Calculated properties

Hf<sub>5</sub>GeC<sub>4</sub> [P6<sub>3</sub>/mmc] by DFT-PBE => magnetic moment 0.00 Bohr magnetons per atom
ZrFeOF<sub>5</sub> [Imma] by DFT-PBE => magnetic moment 0.00 Bohr magnetons per atom
Ir<sub>4</sub>MoCeSi<sub>2</sub> [Immm] by DFT (r2SCAN) => magnetic moment 0.00 Bohr magnetons per atom
InLuN<sub>2</sub> [R-3m] by HSEsol => magnetic moment 0.00 Bohr magnetons per atom
FeZn<sub>3</sub>Se<sub>3</sub>S [Pmm2] by hybrid DFT (HSE06) => magnetic moment 0.00 Bohr magnetons per atom
CoS [P42/mmc] by DFT (r2SCAN) => magnetic moment 0.00 Bohr magnetons per atom
FeSO<sub>3</sub> [Pnma] by r2SCAN+U => magnetic moment 0.00 Bohr magnetons per atom
NaNi3O6 [P-31m] by DFT (r2SCAN) (remark: the magnetic order is undecided) => magnetic moment 0.10 Bohr magnetons per atom
U<sub>3</sub>ThS<sub>4</sub> [Pm-3m] by DFT (r2SCAN) => magnetic moment 0.00 Bohr magnetons per atom
VFe<sub>3</sub>O<sub>6</sub> [P1] by r2SCAN+U => magnetic moment 0.10 Bohr magnetons per atom
Cd<sub>5</sub>Cu<sub>2</sub>Rb<sub>4</sub>S<sub>8</sub> [P-42m] by DFT (r2SCAN) => magnetic moment 0.00 Bohr magnetons per atom
AuMnKCl<sub>6</sub> [I-4] by r2SCAN+U => magnetic moment 0.00 Bohr magnetons per atom
Ba3Fe2RuO9 [R-3m] by DFT (r2SCAN) => magnetic moment 0.06 Bohr magnetons per atom
TbTl<sub>4</sub>Te<sub>5</sub> [C2/m] by r2SCAN+rVV10 (remark: 4f moments left out) => magnetic moment 0.00 Bohr magnetons per atom
cubic BCe3Pb [Pm-3m] by DFT-PBE => magnetic moment 0.47 Bohr magnetons per atom
RbSbAsF<sub>7</sub> [P-1] by r2SCAN+D3 => magnetic moment 0.00 Bohr magnetons per atom
Ru<sub>2</sub>TaLi [Fm-3m] by DFT (r2SCAN) => magnetic moment 0.00 Bohr magnetons per atom
Mg<sub>2</sub>BaSb<sub>2</sub> [P-3m1] by rev-vdW-DF2 => magnetic moment 0.00 Bohr magnetons per atom
Cd<sub>2</sub>B<sub>2</sub>O<sub>5</sub> [P-1] by r2SCAN+rVV10 => magnetic moment 0.00 Bohr magnetons per atom
TlZnSr<sub>2</sub> [Fm-3m] by DFT (r2SCAN) => magnetic moment 0.00 Bohr magnetons per atom
FeMgY<sub>2</sub>O<sub>6</sub> [P2<sub>1</sub>/c] by r2SCAN+U => magnetic moment 0.00 Bohr magnetons per atom
SrP<sub>2</sub>O<sub>4</sub>F<sub>4</sub> [C2/c] by DFT (r2SCAN) => magnetic moment 0.00 Bohr magnetons per atom
rhombohedral EuO6Sr2Ta [R-3] by DFT (r2SCAN) (remark: the magnetic order is undecided) => magnetic moment 0.60 Bohr magnetons per atom
half-Heusler SnAlLi [F-43m] by DFT (r2SCAN) => magnetic moment 0.00 Bohr magnetons per atom
KCs<sub>3</sub>SiS<sub>4</sub> [R3m] by DFT-PBE => magnetic moment 0.00 Bohr magnetons per atom
RhHoSi [I4<sub>1</sub>md] by DFT (r2SCAN) (remark: 4f moments left out) => magnetic moment 0.00 Bohr magnetons per atom
NaMn23O48 [Cmmm] by r2SCAN+U (remark: the magnetic order is undecided) => magnetic moment 0.01 Bohr magnetons per atom
ordered TaTe<sub>0.5</sub>Se<sub>1.5</sub> [P3m1] by optB86b-vdW => magnetic moment 0.00 Bohr magnetons per atom
NaGeCl<sub>3</sub> [P6<sub>3</sub>] by rev-vdW-DF2 => magnetic moment 0.00 Bohr magnetons per atom
RhK<sub>2</sub>As<sub>2</sub> [Cmcm] by DFT-PBEsol => magnetic moment 0.00 Bohr magnetons per atom
Sn<sub>5</sub>AlK [Cmc2<sub>1</sub>] by DFT-PBE => magnetic moment 0.00 Bohr magnetons per atom
MgMoO<sub>4</sub>·H<sub>2</sub>O [P-1] by DFT-PBE => magnetic moment 0.00 Bohr magnetons per atom